Formula & Symmetry & Case & Theory & Remark & Substitution energy E$_{sub}$ [eV] \\
\hline
β-tellurium(VI) oxide & - & Be dopant on a Te site, 1 in every 8 substituted & DFT-PBEsol & - & 4.74 \\
Ba$_7$Al$_{13}$ & P$\bar{3}$m1 & Sr dopant on a Ba site (site 2 of 4), 1 in every 14 substituted & DFT (r2SCAN) & - & -0.07 \\
Cs$_2$AgNbS$_4$ & P$\bar{1}$ & Cd dopant on an Ag site, 1 in every 4 substituted & r2SCAN+rVV10 & doubtful: it includes the strain energy of another functional's geometry & 0.66 \\
calcium wolframate & C2/c & vanadium dopant on a W site, 1 in every 4 substituted & optPBE-vdW & - & 1.71 \\